Calculated properties

Na3CrPu2Se6 in C2/m was studied in DFT (r2SCAN), where its other spins edge below the valence band top equals 1.26 eV and its other spins edge above the conduction band bottom equals 1.22 eV. Within r2SCAN+U, HfMg2MnO6 in R3, rhombohedral is found to have an other spins edge below the valence band top of 0.17 eV and an other spins edge above the conduction band bottom of 1.10 eV. Within DFT (r2SCAN), EuN2O2Si2 in P1, triclinic is found to have an other spins edge below the valence band top of 3.88 eV and an other spins edge above the conduction band bottom of 0.43 eV. Lu2V2O7 in P1 was studied in r2SCAN+U, where its other spins edge below the valence band top equals 2.58 eV and its other spins edge above the conduction band bottom equals 0.69 eV. Within r2SCAN+U, Cs3F7Pu in Cm, monoclinic is found to have an other spins edge below the valence band top of 1.17 eV and an other spins edge above the conduction band bottom of 0.92 eV. Within DFT (r2SCAN), Cs2CuF10H4 in P21/c, monoclinic is found to have an other spins edge below the valence band top of 0.66 eV and an other spins edge above the conduction band bottom of 0.54 eV. Within r2SCAN+rVV10, I2PaSe2 in C2/m, monoclinic is found to have an other spins edge below the valence band top of 1.54 eV and an other spins edge above the conduction band bottom of 0.39 eV. O12P4V in P21, monoclinic was studied in r2SCAN+U, where its other spins edge below the valence band top equals 0.70 eV and its other spins edge above the conduction band bottom equals 0.79 eV. Within r2SCAN+U, Cr2Mg3O8 in C2221, orthorhombic is found to have an other spins edge below the valence band top of 1.94 eV and an other spins edge above the conduction band bottom of 1.18 eV. Within r2SCAN+U, Mn5O24P6W in P1, triclinic is found to have an other spins edge below the valence band top of 0.64 eV and an other spins edge above the conduction band bottom of 0.82 eV. Within r2SCAN+U, Br3CeK in C2/m, monoclinic is found to have an other spins edge below the valence band top of 3.27 eV and an other spins edge above the conduction band bottom of 0.03 eV. Within r2SCAN+U, spinel Cr4FeLiO8 is found to have an other spins edge below the valence band top of 0.33 eV and an other spins edge above the conduction band bottom of 1.44 eV.